Computed values

BN(100) surface (F-43m), 18.0 Å slab, relaxed in the 1×1 cell, cut between atomic planes 0.90 Å apart, with B outermost on one side and N on the other by r2SCAN (remark: may depend on the slab's thickness; on a k-mesh that may miss the band edges) => theoretical band gap of the slab (with its surface states) 0.00 eV